| crystal | case | method | remark | ΔE vs. Pca2_1 [meV per formula unit] |
|---|---|---|---|---|
| antipolar orthorhombic Hf0.5Zr0.5O2 (space group Pbca) in which gadolinium and germanium substitute for 6.25% and 3.12% of the cations, respectively, and 1.56% of the oxygen sites are left empty to compensate | σ = 0, single SQS configuration, Zr15Hf14Gd2GeO63 | LDA | not checked against measurements | -9.0 |
| monoclinic (P21/c) Hf0.5Zr0.5O2 with Cd on 9.38% of the cation sites and compensating vacancies on 4.69% of the O sites | stress-free, one quasi-random Zr15Hf14Cd3O61 cell | HSE06 on r²SCAN+rVV10 geometries | not checked against measurements; the polar phase is strongly distorted; a more distorted form of the stress-free polar phase is lower | -50.4 |
| Pbcn-phase Hf0.5Zr0.5O2 with Cd substituting 3.12% of the cations, compensated by O vacancies at 1.56% of O sites | σ = 0, single SQS configuration, Zr16Hf15CdO63 | r2SCAN | not checked against measurements | 68.3 |
| ZrO2 in the tetragonal P42/nmc structure with Lu replacing 18.8% of the cations, charge-balanced by vacancies on 4.69% of the O sites | σ = 0, single SQS configuration, Zr26Lu6O61 | PBEsol | the same calculation in r2SCAN+rVV10 missed its lab check; the polar phase is strongly distorted; nearer to cubic than to tetragonal | -60.3 |
| ZrO2 in the monoclinic P21/c structure with 1.56% O-site vacancies, uncompensated | fully relaxed Zr32O63 supercell | PBEsol | not checked against measurements | -46.5 |
| antipolar orthorhombic Hf0.5Zr0.5O2 (space group Pbca) in which aluminum and silicon substitute for 6.25% and 3.12% of the cations, respectively, and 1.56% of the oxygen sites are left empty to compensate | σ = 0, single SQS configuration, Zr15Hf14Al2SiO63 | PBEsol | not checked against measurements; the polar phase is strongly distorted | 12.8 |
| HfO2 in the tetragonal P42/nmc structure with Pb replacing 3.12% of the cations, charge-balanced by vacancies on 1.56% of the O sites | σ = 0, single SQS configuration, Hf31PbO63 | r²SCAN+rVV10 | this method missed its lab check; the tetragonal cell is distorted, and is tetragonal only on average | 60.3 |
| monoclinic Hf0.5Zr0.5O2 (P21/c) alloyed with Ti at 18.8% of the metal sites | σ = 0, single SQS configuration, Hf13Zr13Ti6O64 | PBEsol | not checked against measurements | -70.1 |
| tetragonal (P42/nmc) ZrO2 with Sr on 6.25% of the cation sites and compensating vacancies on 3.12% of the O sites, with the dopants filling adjacent cation planes in turn, normal to the polar phase's b axis | stress-free, Zr30Sr2O62 cell | r2SCAN | the same calculation in r2SCAN+rVV10 missed its lab check | -14.2 |
| monoclinic (P21/c) ZrO2 with Sc on 12.5% of the cation sites and Ta on 12.5% of the cation sites | stress-free, one quasi-random Zr24Sc4Ta4O64 cell | r2SCAN | not checked against measurements | -51.7 |
| monoclinic ZrO2 (P21/c) alloyed with Si at 3.12% of the metal sites | σ = 0, single SQS configuration, Zr31SiO64 | PBEsol | not checked against measurements | -49.8 |
| HfO2:Ta,N (P21/c monoclinic) with 3.12% cation-site Ta and 1.56% anion-site N | σ = 0, single SQS configuration, Hf31TaO63N | LDA | not checked against measurements | -53.9 |
| antipolar orthorhombic (Pbca) Hf0.5Zr0.5O2 with Gd on 6.25% of the cation sites, Ga on 6.25% of the cation sites and compensating vacancies on 3.12% of the O sites | stress-free, one quasi-random Hf14Zr14Gd2Ga2O62 cell | r²SCAN+rVV10 | not checked against measurements | -0.6 |
| HfO2:La,Gd (Pbcn, cation fractions 3.12% La and 3.12% Gd, compensating V_O on 1.56% of O sites) | σ = 0, single SQS configuration, Hf30LaGdO63 | PBEsol | not checked against measurements | 73.7 |
| tetragonal (P42/nmc) ZrO2 with Y on 12.5% of the cation sites and compensating vacancies on 3.12% of the O sites | stress-free, one quasi-random Zr28Y4O62 cell | r2SCAN | the same calculation in r2SCAN+rVV10 missed its lab check; a more distorted form of the stress-free polar phase is lower | -43.6 |
| monoclinic (P21/c) HfO2 with Al on 6.25% of the cation sites, Sc on 6.25% of the cation sites and compensating vacancies on 3.12% of the O sites | stress-free, one quasi-random Hf28Al2Sc2O62 cell | HSE06 on r²SCAN+rVV10 geometries | not checked against measurements | -64.3 |
| monoclinic (P21/c) Hf0.5Zr0.5O2 with Gd on 6.25% of the cation sites, Si on 3.12% of the cation sites and compensating vacancies on 1.56% of the O sites | stress-free, one quasi-random Zr15Hf14Gd2SiO63 cell | PBEsol | not checked against measurements | -42.0 |
| Ga:Hf0.5Zr0.5O2 in the antipolar Pbca phase, 12.5 cation% Ga, with compensating V_O on 3.12% of O sites | σ = 0, single SQS configuration, Hf14Zr14Ga4O62 | LDA | not checked against measurements | 13.5 |
| monoclinic HfO2 (P21/c) alloyed with Ce at 12.5% of the metal sites | σ = 0, single SQS configuration, Hf28Ce4O64 | HSE06 on r²SCAN+rVV10 geometries | not checked against measurements | -44.6 |
| monoclinic (P21/c) Hf0.5Zr0.5O2 with Y on 12.5% and Ti on 6.25% of cation sites and compensating vacancies on 3.12% of O sites | σ = 0, single SQS configuration, Hf13Zr13Y4Ti2O62 | PBEsol | not checked against measurements | -32.2 |
| t-phase (P42/nmc) ZrO2 with Ge dopants on 6.25% of cation sites and non-charge-compensating vacancies on 1.56% of O sites | σ = 0, single SQS configuration, Zr30Ge2O63 | LDA | the same calculation in r2SCAN+rVV10 missed its lab check | -29.6 |
| monoclinic Hf0.5Zr0.5O2 (P21/c) alloyed with Ti at 9.38% of the metal sites | σ = 0, single SQS configuration, Zr15Hf14Ti3O64 | PBEsol | not checked against measurements | -60.1 |
| Ge-doped t-Hf0.5Zr0.5O2 (P42/nmc, 3.12% Ge on cation sites) | σ = 0, single SQS configuration, Zr16Hf15GeO64 | r²SCAN+rVV10 | this method missed its lab check | 21.8 |
| cation–anion co-doped tetragonal ZrO2 (P42/nmc) with Nb on 12.5% of cation sites and N on 6.25% of anion sites | σ = 0, single SQS configuration, Zr28Nb4O60N4 | PBEsol | the same calculation in r2SCAN+rVV10 missed its lab check | 26.3 |